According to r²SCAN, HfZnGe (I4/mmm) has a n(Hf 5d) per atom summed over filled states of 3.4, a band center ε_5d − EF of occupied Hf states of -3.03 eV, a n(Zn 3d) per atom summed over filled states of 9.9, a band center ε_3d − EF of occupied Zn states of -8.25 eV, a n(Ge 4s) per atom summed over filled states of 1.4 and a band center ε_4s − EF of occupied Ge states of -9.77 eV. According to r²SCAN, La2Mn2O3Se2 (I4/mmm) has a n(O 2p) per atom summed over filled states of 4.9, an oxygen 2p band centre (filled states only, valence band top at zero) of -3.94 eV, a n(Se 4p) per atom summed over filled states of 4.9 and a selenium 4p band centre (filled states only, valence band top at zero) of -3.03 eV. According to r²SCAN, La2Co5Zn12 (R-3m) has a n(La 5d) per atom summed over filled states of 3.1, a band center ε_5d − EF of occupied La states of -2.24 eV, a n(La 4f) per atom summed over filled states of 0.2, a band center ε_4f − EF of occupied La states of -1.73 eV, a n(Co 3d) per atom summed over filled states of 7.9 and a band center ε_3d − EF of occupied Co states of -2.39 eV. At the r²SCAN level, MnHC2O3 (P21/c) shows a n(Mn 3d) per atom summed over filled states of 5.2, a manganese 3d band centre (filled states only, valence band top at zero) of -2.06 eV, a n(H 1s) per atom summed over filled states of 0.3, a hydrogen 1s band centre (filled states only, valence band top at zero) of -7.78 eV, a n(C 2p) per atom summed over filled states of 2.2 and a carbon 2p band centre (filled states only, valence band top at zero) of -7.34 eV. At the r2SCAN+rVV10 level, Rb2BiPuS4 (P2/m) shows a n(Pu 5f) per atom summed over filled states of 5.3, a plutonium 5f band centre (filled states only, valence band top at zero) of -0.51 eV, a n(S 3p) per atom summed over filled states of 4.8 and a sulfur 3p band centre (filled states only, valence band top at zero) of -2.67 eV. At the r2SCAN+U level, BiMgCoO5 (P21/c) shows a n(Bi 6s) per atom summed over filled states of 1.0, a bismuth 6s band centre (filled states only, valence band top at zero) of -9.11 eV, a n(Bi 6p) per atom summed over filled states of 1.1, a bismuth 6p band centre (filled states only, valence band top at zero) of -4.18 eV, a n(Co 3d) per atom summed over filled states of 6.8 and a cobalt 3d band centre (filled states only, valence band top at zero) of -4.39 eV. At the r²SCAN level, Na6Cd7S10 (Cm) shows a n(Cd 4d) per atom summed over filled states of 10, a cadmium 4d band centre (filled states only, valence band top at zero) of -7.92 eV, a n(S 3p) per atom summed over filled states of 5.3 and a sulfur 3p band centre (filled states only, valence band top at zero) of -1.97 eV. According to r2SCAN+rVV10, Pb3SnTe4 (Pm-3m) has a n(Pb 6s) per atom summed over filled states of 1.9, a lead 6s band centre (filled states only, valence band top at zero) of -8.34 eV, a n(Pb 6p) per atom summed over filled states of 1.8, a n(Sn 5s) per atom summed over filled states of 1.9, a tin 5s band centre (filled states only, valence band top at zero) of -6.64 eV and a n(Sn 5p) per atom summed over filled states of 1.9. According to r2SCAN+rVV10, C16H12Br2N4Zn (P-1) has a n(H 1s) per atom summed over filled states of 0.7, a hydrogen 1s band centre (filled states only, valence band top at zero) of -5.63 eV, a n(Br 4p) per atom summed over filled states of 5.7 and a bromine 4p band centre (filled states only, valence band top at zero) of -0.79 eV. According to r²SCAN, CaMgAu (P-62m) has a n(Au 5d) per atom summed over filled states of 9.8 and a band center ε_5d − EF of occupied Au states of -4.99 eV. According to r²SCAN, ErMn6Ge6 (P6/mmm) has a n(Er 5d) per atom summed over filled states of 2.5, a band center ε_5d − EF of occupied Er states of -3.20 eV, a n(Mn 3d) per atom summed over filled states of 5.9, a band center ε_3d − EF of occupied Mn states of -2.08 eV, a n(Ge 4s) per atom summed over filled states of 1.4 and a band center ε_4s − EF of occupied Ge states of -8.98 eV. According to r²SCAN, Sr3Pd3Al8 (Immm) has a n(Pd 4d) per atom summed over filled states of 9.4, a band center ε_4d − EF of occupied Pd states of -3.51 eV, a n(Al 3p) per atom summed over filled states of 2.4 and a band center ε_3p − EF of occupied Al states of -2.73 eV. According to r²SCAN, LaYAu2Si2 (P-3m1) has a n(La 5d) per atom summed over filled states of 2.1, a band center ε_5d − EF of occupied La states of -2.66 eV, a n(La 4f) per atom summed over filled states of 0.2, a band center ε_4f − EF of occupied La states of -1.94 eV, a n(Y 4d) per atom summed over filled states of 2.0 and a band center ε_4d − EF of occupied Y states of -2.96 eV. At the r²SCAN level, SrCuScS3 (P21/m) shows a n(Cu 3d) per atom summed over filled states of 9.7, a copper 3d band centre (filled states only, valence band top at zero) of -2.27 eV, a n(Sc 3d) per atom summed over filled states of 1.6, a n(S 3p) per atom summed over filled states of 5.0 and a sulfur 3p band centre (filled states only, valence band top at zero) of -3.39 eV. At the r²SCAN level, Rb2Tl4O7 (P-31m) shows a n(Rb 4p) per atom summed over filled states of 5.9, a rubidium 4p band centre (filled states only, valence band top at zero) of -9.81 eV, a n(Tl 6s) per atom summed over filled states of 0.8, a thallium 6s band centre (filled states only, valence band top at zero) of -4.94 eV, a n(Tl 6p) per atom summed over filled states of 0.8 and a thallium 6p band centre (filled states only, valence band top at zero) of -2.54 eV. At the r²SCAN level, La2MgAl (Imm2) shows a n(La 5d) per atom summed over filled states of 2.5, a band center ε_5d − EF of occupied La states of -1.20 eV, a n(La 4f) per atom summed over filled states of 0.1, a band center ε_4f − EF of occupied La states of -0.74 eV, a n(Al 3p) per atom summed over filled states of 2.3 and a band center ε_3p − EF of occupied Al states of -1.52 eV. According to r²SCAN, NbVSnC (P-3m1) has a n(Sn 5p) per atom summed over filled states of 2.7, a band center ε_5p − EF of occupied Sn states of -3.78 eV, a n(C 2p) per atom summed over filled states of 3.3 and a band center ε_2p − EF of occupied C states of -4.62 eV. According to r²SCAN, CoAl12 (Im-3) has a n(Co 3d) per atom summed over filled states of 8.0, a band center ε_3d − EF of occupied Co states of -2.27 eV, a n(Al 3p) per atom summed over filled states of 2.1 and a band center ε_3p − EF of occupied Al states of -4.47 eV. According to r²SCAN, CaPt3P (I4mm) has a n(Pt 5d) per atom summed over filled states of 9.0, a band center ε_5d − EF of occupied Pt states of -3.80 eV, a n(P 3p) per atom summed over filled states of 3.6 and a band center ε_3p − EF of occupied P states of -5.83 eV. According to r²SCAN, MgZr5 (Cm) has a n(Zr 4d) per atom summed over filled states of 3.2 and a band center ε_4d − EF of occupied Zr states of -1.39 eV. According to r²SCAN, La3NiRh6Pt2 (R-3m) has a n(Rh 4d) per atom summed over filled states of 8.2, a band center ε_4d − EF of occupied Rh states of -2.35 eV, a n(Pt 5d) per atom summed over filled states of 8.9 and a band center ε_5d − EF of occupied Pt states of -3.26 eV. According to r2SCAN+rVV10, C9H13NOS2 (P21/m) has a n(C 2p) per atom summed over filled states of 2.8, a carbon 2p band centre (filled states only, valence band top at zero) of -4.56 eV, a n(H 1s) per atom summed over filled states of 0.7, a hydrogen 1s band centre (filled states only, valence band top at zero) of -4.53 eV, a n(O 2p) per atom summed over filled states of 4.5 and an oxygen 2p band centre (filled states only, valence band top at zero) of -3.62 eV. At the r²SCAN level, Sc7AsS5 (Cmcm) shows a n(S 3p) per atom summed over filled states of 4.7 and a band center ε_3p − EF of occupied S states of -5.54 eV. According to r²SCAN, ScHfZr2O (P4/mmm) has a n(Sc 3d) per atom summed over filled states of 1.7, a band center ε_3d − EF of occupied Sc states of -1.69 eV, a n(Hf 5d) per atom summed over filled states of 3.0, a band center ε_5d − EF of occupied Hf states of -1.12 eV, a n(Zr 4d) per atom summed over filled states of 3.0 and a band center ε_4d − EF of occupied Zr states of -1.52 eV. According to r2SCAN+U, KMnPaO5 (C2/c) has a n(K 3p) per atom summed over filled states of 6.0, a potassium 3p band centre (filled states only, valence band top at zero) of -12.33 eV, a n(Mn 3d) per atom summed over filled states of 4.8, a manganese 3d band centre (filled states only, valence band top at zero) of -4.29 eV, a n(Pa 6d) per atom summed over filled states of 1.6 and a protactinium 6d band centre (filled states only, valence band top at zero) of -4.15 eV. According to r²SCAN, CaVNiP2 (I-4m2) has a n(V 3d) per atom summed over filled states of 4.1, a band center ε_3d − EF of occupied V states of -2.15 eV, a n(Ni 3d) per atom summed over filled states of 8.9, a band center ε_3d − EF of occupied Ni states of -2.24 eV, a n(P 3p) per atom summed over filled states of 4.1 and a band center ε_3p − EF of occupied P states of -4.03 eV. According to r2SCAN+rVV10, C6H15N3O7 (P21) has a n(C 2p) per atom summed over filled states of 2.6, a carbon 2p band centre (filled states only, valence band top at zero) of -4.66 eV, a n(H 1s) per atom summed over filled states of 0.6, a hydrogen 1s band centre (filled states only, valence band top at zero) of -5.59 eV, a n(O 2p) per atom summed over filled states of 4.6 and an oxygen 2p band centre (filled states only, valence band top at zero) of -2.88 eV. At the r²SCAN level, PrAlO3 (R-3c) shows a n(Pr 5d) per atom summed over filled states of 1.2, a praseodymium 5d band centre (filled states only, valence band top at zero) of -2.58 eV, a n(Al 3p) per atom summed over filled states of 0.6, an aluminum 3p band centre (filled states only, valence band top at zero) of -3.88 eV, a n(O 2p) per atom summed over filled states of 5.0 and an oxygen 2p band centre (filled states only, valence band top at zero) of -2.16 eV. At the r2SCAN+rVV10 level, C16H13ClFN3O2S (P-1) shows a n(F 2p) per atom summed over filled states of 5.3 and a fluorine 2p band centre (filled states only, valence band top at zero) of -6.12 eV. At the r²SCAN level, Bi2In3O8 (C2/m) shows a n(In 5p) per atom summed over filled states of 0.7, a band center ε_5p − EF of occupied In states of -3.53 eV, a n(O 2p) per atom summed over filled states of 4.9 and a band center ε_2p − EF of occupied O states of -2.62 eV. At the r²SCAN level, Li7Ge2 (Cmmm) shows a n(Ge 4s) per atom summed over filled states of 1.6, a band center ε_4s − EF of occupied Ge states of -8.14 eV, a n(Ge 4p) per atom summed over filled states of 4.1 and a band center ε_4p − EF of occupied Ge states of -1.93 eV. According to r²SCAN, V6PtGa (Amm2) has a n(Ga 4p) per atom summed over filled states of 2.8 and a band center ε_4p − EF of occupied Ga states of -3.02 eV.